First-principles data

According to r2SCAN, LiSnAs (space group R-3m) has an average volume per atom of 22.3 A^3/atom.